First-principles data

S trapped at a vacancy of Ta in Ta2N in P-31m (S next to 5 Ta and 1 N, host N displaced off the lattice sites) was studied in r²SCAN, where its minimum S-Ta distance equals 2.35 Å, its minimum S-N distance equals 2.86 Å, its off-center displacement of S from the vacancy at the nearest ideal N site equals 0.53 Å and its off-centre distance of S from the nearest Ta vacancy site equals 1.6 Å.
Within r²SCAN, S in an interstitial position in TaN (tantalum(III) nitride) in #187 (most stable configuration, S on the site of a displaced N atom, 6 Ta and 4 N neighboring S, host N left off lattice positions) is found to have a minimum S-Ta distance of 2.27 Å, a minimum S-N distance of 2.30 Å and an off-center displacement of S from the vacancy at the nearest ideal N site of 0.08 Å.